First-principles data

r2SCAN+rVV10 run on BaMg₂Sb₂(0001) [P3̄m1] grown on CaAgAs(101̄0) [P6̄2m] finished: separation work = 1.19 J m-2, shortest interatomic distance across the interface = 2.58 Å, interfacial dipole = -0.516 eV